Within r2SCAN+rVV10, the reaction Ru(EtCp)2 → C14H17Ru* + H* (by C-H scission; Ru(EtCp)2 = bis(ethylcyclopentadienyl)ruthenium) on 1 ML H(fcc)/Ru(0001) (1.01 nm² of surface per supercell) (remark: not checked against measurements) is found to have an adsorbed-product state energy with respect to the isolated reactants of 0.66 eV.